With r²SCAN ΔSCF on r²SCAN+rVV10 geometries, we obtain for a surface C atom (bonded to H and 3 C; 0.1 Å above the adsorbate-free surface's top heavy atom) beside reacted MeOH (split into CH3O (on C) and H (on C)) on diamond(100)-2×1, clean, symmetric-dimer model (areal coverage of 0.99 per square nanometer) (remark: other products may be lower) a BE(C 1s) relative to E$_{vac}$ of the surface prior to adsorption (single-line experimental calibration) of 290.47 eV, a ΔE$_{B}$(C 1s) relative to the substrate line of -0.48 eV, an initial-state contribution to the C 1s core-level shift relative to the substrate peak of -0.65 eV and a screening component of the substrate-referenced carbon 1s binding-energy shift of 0.17 eV.
With HSE06 ΔSCF on r²SCAN+rVV10 geometries, we obtain for a C atom (bonded to H and 2 C, and to Zn of the surface) of intact adsorbed acetylacetone (enol) on hydroxylated (0001) surface of wurtzite ZnO with 5.6 bridging OH groups per nm² (areal coverage of 0.92 per square nanometer) (remark: the slab has an unscreened polarization field; the slab's own field lowers the top's lines by roughly 0.2 eV against the substrate's; at best metastable, as a reacted form is lower; a bond of the surface opens) a BE(C 1s) relative to E$_{vac}$ of the surface prior to adsorption (single-line experimental calibration) of 287.26 eV.
Calculations on a C atom (in C8H24N4Ta; bonded to 3 H and N; one of 8 alike) of the adsorbed product of the step Ta(NMe2)5 → Ta(NMe2)4* + NMe2* on uncovered (110) face of tungsten (areal coverage of 0.88 per square nanometer) with PBEsol ΔSCF on r²SCAN+rVV10 geometries (remark: its lab check passed, but had no case like this; the product may have lower forms) yield an E$_{B}$(C 1s) (E$_{F}$ = 0, calibrated to one experimental line) of 285.66 eV.
Calculations on a C atom (in C2F3O2; bonded to 2 O and C) of reacted CF3COOH (split into C2F3O2 (on Hf) and H (on O)) on clean (-111) face of HfO$_{2}$ in the monoclinic phase (areal coverage of 0.76 per square nanometer) with r²SCAN ΔSCF on r²SCAN+rVV10 geometries (remark: its lab check passed, but had no case like this; other products may be lower; less sure, as electrons probably drifted into a level that the hole pulls down) yield a BE(C 1s) relative to E$_{vac}$ of the surface prior to adsorption (single-line experimental calibration) of 294.27 eV.
Calculations on a C atom (in a molecule with no bond to the surface; bonded to 3 H and C; one of 2 alike) of intact adsorbed Et2S on (101) surface of α-cristobalite SiO$_{2}$ with a single-silanol density of 4.9 nm⁻² (areal coverage of 0.61 per square nanometer) with HSE06 ΔSCF on r²SCAN+rVV10 geometries (remark: its lab check passed, but had no case like this) yield a BE(C 1s) relative to E$_{vac}$ of the surface prior to adsorption (single-line experimental calibration) of 290.24 eV.
With PBEsol ΔSCF on r²SCAN+rVV10 geometries, we obtain for a C atom (bonded to 3 H and C; one of 3 alike) of intact adsorbed tBuNH2 on bare NiSi(010), in the setting Pnma, whose b is the shortest axis (coverage 0.89 per nm²) (remark: its lab check passed, but had no case like this; the thin slab distorts; the surface is metastable, as it has a lower form) an E$_{B}$(C 1s) (E$_{F}$ = 0, calibrated to one experimental line) of 285.05 eV.
With RPBE ΔSCF on r²SCAN+rVV10 geometries, we obtain for a C atom (in CO; bonded to O, and to Ir of the surface) of reacted Co(CO)3(NO) (split into C2CoNO3 (on Ir) and CO (on Ir)) on uncovered (111) face of iridium (areal coverage of 0.98 per square nanometer) (remark: its lab check passed, but had no case like this; other products may be lower) an E$_{B}$(C 1s) (E$_{F}$ = 0, calibrated to one experimental line) of 285.96 eV.
With r²SCAN ΔSCF on r²SCAN+rVV10 geometries, we obtain for a C atom (bonded to 3 H and Al; C-Al 2.00 Å; one of 2 alike) of intact adsorbed AlMe3 on AlN(10-10) slab with each top Al terminated by a single NH$_{2}$ and each top N by a single H (areal coverage of 1.08 per square nanometer) (remark: its lab check passed, but had no case like this) a BE(C 1s) relative to E$_{vac}$ of the surface prior to adsorption (single-line experimental calibration) of 287.21 eV.
Calculations on a C atom (in C4H10Al; bonded to 2 H, C and Al; one of 2 alike) of the adsorbed product of the step O-H* + AlEt3 → O-AlEt2* + C2H6 on hydroxylated (001) face of monoclinic-phase ZrO$_{2}$ bearing 7.5 bridging OH groups per square nanometer (areal coverage of 0.93 per square nanometer) with r²SCAN ΔSCF on r²SCAN+rVV10 geometries (remark: its lab check passed, but had no case like this; the product may have lower forms) yield a BE(C 1s) relative to E$_{vac}$ of the surface prior to adsorption (single-line experimental calibration) of 288.00 eV.
With RPBE ΔSCF on r²SCAN+rVV10 geometries, we obtain for a C atom (bonded to H and 2 C, and to Cu of the surface) of intact adsorbed hexafluoroacetylacetone (enol) on uncovered (100) face of copper (areal coverage of 0.99 per square nanometer) (remark: its lab check passed, but had no case like this) an E$_{B}$(C 1s) (E$_{F}$ = 0, calibrated to one experimental line) of 284.32 eV.
With PBEsol ΔSCF on r²SCAN+rVV10 geometries, we obtain for a C atom (in C4F4; bonded to 2 F and C, and to Al of the surface) of reacted hexafluorobutadiene (split into 2 × F (on Al) and C4F4 (on Al)) on bare Al(111) (coverage 0.91 per nm²) (remark: its lab check passed, but had no case like this; other products may be lower) an E$_{B}$(C 1s) (E$_{F}$ = 0, calibrated to one experimental line) of 287.26 eV.
With RPBE ΔSCF on r²SCAN+rVV10 geometries, we obtain for a C atom (in CO; bonded to O, and to Pt of the surface) of reacted Mo(CO)6 (split into C5MoO5 (on Pt) and CO (on Pt)) on uncovered (111) face of platinum (areal coverage of 0.94 per square nanometer) (remark: its lab check passed, but had no case like this; other products may be lower) an E$_{B}$(C 1s) (E$_{F}$ = 0, calibrated to one experimental line) of 286.43 eV.
With HSE06 ΔSCF on r²SCAN+rVV10 geometries, we obtain for a C atom (in CH3; bonded to 3 H, and to Si of the surface) of reacted AlMe2(OiPr) (split into C4H10AlClO (with Cl from the slab, with no bond to the surface) and CH3 (on Si)) on Cl-capped Si(111) with Cl bonded 1:1 to the top-layer Si atoms (areal coverage of 0.87 per square nanometer) (remark: its lab check passed, but had no case like this; other products may be lower) a BE(C 1s) relative to E$_{vac}$ of the surface prior to adsorption (single-line experimental calibration) of 288.99 eV.
With r²SCAN ΔSCF on r²SCAN+rVV10 geometries, we obtain for a C atom (in C12H9Co2O6; bonded to C and 2 Co, and to Si of the surface) of reacted dicobalt hexacarbonyl tert-butylacetylene (split into C12H9Co2O6 (on N and Si) and H (on N)) on bare (0001)-oriented β-Si$_{3}$N$_{4}$ surface (areal coverage of 0.67 per square nanometer) (remark: its lab check passed, but had no case like this; the surface is metastable, as it has a lower form; other products may be lower) a BE(C 1s) relative to E$_{vac}$ of the surface prior to adsorption (single-line experimental calibration) of 288.83 eV.
With PBEsol ΔSCF on r²SCAN+rVV10 geometries, we obtain for a C atom (in C2H5; bonded to 3 H and C; one of 2 alike) of reacted GaEt3 (split into C2H5Ga (on Pd) and 2 × C2H5 (on Pd)) on bare Pd(111) (coverage 0.95 per nm²) (remark: its lab check passed, but had no case like this; other products may be lower) an E$_{B}$(C 1s) (E$_{F}$ = 0, calibrated to one experimental line) of 283.89 eV.
With PBEsol ΔSCF on r²SCAN+rVV10 geometries, we obtain for a C atom (in C5H7O2; bonded to H and 2 C) of reacted acetylacetone (enol) (split into C5H7O2 (on Y) and H (on O)) on pristine bixbyite-type Y$_{2}$O$_{3}$(111) (areal coverage of 0.52 per square nanometer) (remark: its lab check passed, but had no case like this; other products may be lower) a BE(C 1s) relative to E$_{vac}$ of the surface prior to adsorption (single-line experimental calibration) of 289.42 eV.
Calculations on a C atom (in C3H7O; bonded to H, O and 2 C) of the adsorbed product of the step Ti(OiPr)4 → Ti(OiPr)3* + OiPr* on TiN(100) (clean surface) (areal coverage of 0.86 per square nanometer) with RPBE ΔSCF on r²SCAN+rVV10 geometries (remark: its lab check passed, but had no case like this; not fully relaxed in its magnetic state; the product may have lower forms; the hole is probably overscreened in this small cell) yield an E$_{B}$(C 1s) (E$_{F}$ = 0, calibrated to one experimental line) of 287.38 eV.
Calculations on a C atom (in CH3O3S; bonded to 3 H and S) of reacted MeSO3H (split into CH3O3S (on Ti) and H (on O)) on hydroxylated anatase TiO2(001), with 4.7 terminal OH per nm² (coverage 0.78 per nm²) with PBEsol ΔSCF on r²SCAN+rVV10 geometries (remark: its lab check passed, but had no case like this; the real surface's full reconstruction is left out; other products may be lower) yield a BE(C 1s) relative to E$_{vac}$ of the surface prior to adsorption (single-line experimental calibration) of 291.52 eV.
Calculations on a C atom (in a molecule with no bond to the surface; bonded to 2 H, N and C) of intact adsorbed (3-aminopropyl)triethoxysilane on (0001)-oriented α-Al$_{2}$O$_{3}$ with its surface hydroxylated to 15.3 bridging OH per nm² (areal coverage of 0.73 per square nanometer) with r²SCAN ΔSCF on r²SCAN+rVV10 geometries (remark: its lab check passed, but had no case like this) yield a BE(C 1s) relative to E$_{vac}$ of the surface prior to adsorption (single-line experimental calibration) of 290.68 eV.
With RPBE ΔSCF on r²SCAN+rVV10 geometries, we obtain for a C atom (bonded to O and S) of intact adsorbed COS on bare Ru(0001) (coverage 0.99 per nm²) (remark: its lab check passed, but had no case like this; at best metastable, as a reacted form is lower) an E$_{B}$(C 1s) (E$_{F}$ = 0, calibrated to one experimental line) of 286.57 eV.
Calculations on a C atom (bonded to 3 H and Al; one of 2 alike) of intact adsorbed AlMe2(OiPr) on OH-terminated 4H-SiC(0001) (one OH per surface Si atom) (areal coverage of 1.02 per square nanometer) with HSE06 ΔSCF on r²SCAN+rVV10 geometries (remark: its lab check passed, but had no case like this; an idealized termination) yield a BE(C 1s) relative to E$_{vac}$ of the surface prior to adsorption (single-line experimental calibration) of 287.83 eV and a ΔE$_{B}$(C 1s) relative to the substrate line of -0.02 eV.
With HSE06 ΔSCF on r²SCAN+rVV10 geometries, we obtain for a C atom (bonded to 3 H and N; one of 2 alike) of intact adsorbed HNMe2 on bare GaN(10-10) (coverage 1.01 per nm²) (remark: its lab check passed, but had no case like this) a BE(C 1s) relative to E$_{vac}$ of the surface prior to adsorption (single-line experimental calibration) of 291.52 eV.
Calculations on a C atom (in C3H9Si; bonded to 3 H and Si; one of 2 alike) of the adsorbed product of the step SiMe3(NMe2) → SiMe3* + NMe2* on bare Re(0001) (coverage 0.95 per nm²) with PBEsol ΔSCF on r²SCAN+rVV10 geometries (remark: its lab check passed, but had no case like this; the product may have lower forms) yield an E$_{B}$(C 1s) (E$_{F}$ = 0, calibrated to one experimental line) of 283.75 eV.
Calculations on a C atom (bonded to 3 H and Hf, and to 3 Mo of the surface) of intact adsorbed Hf(MeCp)2Me(OMe) on uncovered (110) face of molybdenum (areal coverage of 0.65 per square nanometer) with r²SCAN ΔSCF on r²SCAN+rVV10 geometries (remark: its lab check passed, but had no case like this; partly dissociated, with a bond stretched by over 18%; at best metastable, as a reacted form is lower) yield an E$_{B}$(C 1s) (E$_{F}$ = 0, calibrated to one experimental line) of 284.91 eV.